DFT results

## orthorhombic TaWGeSi3 (space group Amm2), (0 1 0) surface, 6.9 Å thick film
PET-OMat-S (machine-learned potential) results
surface energy γ: 1.82 J/m2

## orthorhombic ordered Hf0.5Zr0.5Si (space group Pmc21), (0 1 0) surface, 15.9 Å thick film
DFT (PBE) results
surface energy γ: 2.28 J/m2

## B1 InN, (1 1 0) surface, 6.6 Å thick film
DFT (PBEsol) results
surface energy γ: 1.62 J/m2

## BaClBr (space group P4/nmm), (100) surface, 4.9 Å film
PET-OMAD-S (machine-learned potential) results
surface energy γ: 0.14 J/m2

## MgAg (space group R-3m), (10-10) surface, 6.0 Å film
DFT (LDA) results
surface energy γ: 1.00 J/m2

## hexagonal SiC (space group P-6m2), (11-20) surface, 6.2 Å thick film
DFT (PBE) results
surface energy γ: 1.75 J/m2
expt.: SiC (phase not stated): mean surface energy 2.8 J/m² (ceramic)

## orthorhombic ordered Ge0.5Sn0.5O2 (space group Cmmm), (0 1 0) surface, 6.6 Å thick film
TPSS results
remark: doubtful: it includes the strain energy of another functional's geometry
surface energy γ: 0.86 J/m2

## PtNiSi2 (space group Pmc21), (010) surface, 11.7 Å film
PET-MAD-S 1.6 (machine-learned potential) results
surface energy γ: 2.28 J/m2

## rutile HfO2, (1 0 0) surface, 12.1 Å thick film
DFT (PBEsol) results
remark: doubtful: it includes the strain energy of another functional's geometry
surface energy γ: 1.39 J/m2

## HfNbC2 (space group P-6m2), (11-20) surface, 9.6 Å film
DFT (PBE) results
surface energy γ: 3.33 J/m2

## auricupride (AuCu3), (1 1 1) surface, 8.7 Å thick film
PBE+D3(BJ) results
remark: doubtful: it includes the strain energy of another functional's geometry
surface energy γ: 1.83 J/m2

## monoclinic Hf6CN5 (space group C2/m), (1 0 0) surface, 20.3 Å thick film
AM05 results
remark: doubtful: it includes the strain energy of another functional's geometry
surface energy γ: 1.57 J/m2

## AlAs, (1 1 0) surface, 4.0 Å thick film
revPBE+D3(BJ) results
surface energy γ: 0.96 J/m2

## FeCoPt (space group P3m1), (11-20) surface, 4.0 Å film
CHGNet 0.3.0 (machine-learned potential) results
surface energy γ: 1.42 J/m2

## orthorhombic ordered PtGe0.5Si0.5 (space group Pmn21), (1 0 0) surface, 5.5 Å thick film
DFT (PBE) results
remark: doubtful: it includes the strain energy of another functional's geometry
surface energy γ: 1.35 J/m2

## FeSi-type RuGe, (0 0 1) surface, 7.2 Å thick film
DFT (PBEsol) results
surface energy γ: 1.94 J/m2

## trigonal Te (space group P3121), (10-11) surface, 5.3 Å thick film
DFT (PBE) results
surface energy γ: 0.44 J/m2

## orthorhombic WMo2 (space group Fmmm), (0 1 0) surface, 6.7 Å thick film
DFT (PBE) results
remark: doubtful: it includes the strain energy of another functional's geometry
surface energy γ: 3.01 J/m2

## anti-NiAs-type NbN, (10-10) surface, 5.2 Å thick film
BLYP results
remark: doubtful: it includes the strain energy of another functional's geometry
surface energy γ: 1.72 J/m2

## monoclinic ordered Sn0.5Ge0.25Si0.25 (space group Cm), (0 1 0) surface, 11.0 Å thick film
rSCAN results
remark: doubtful: it includes the strain energy of another functional's geometry
surface energy γ: 0.50 J/m2

## orthorhombic PdNiSi2 (space group Pmn21), (0 1 0) surface, 16.1 Å thick film
DFT (PBEsol) results
surface energy γ: 1.94 J/m2

## hexagonal CaAgAs (space group P63/mmc), (11-20) surface, 11.1 Å thick film
DFT (r2SCAN) results
surface energy γ: 0.93 J/m2

## monoclinic Li4Mg (space group C2/m), (1 0 0) surface, 13.7 Å thick film
SevenNet-0 (machine-learned potential) results
surface energy γ: 0.36 J/m2

## orthorhombic Ca2PtZn (space group Amm2), (0 1 0) surface, 8.4 Å thick film
PET-OMat-S (machine-learned potential) results
surface energy γ: 0.62 J/m2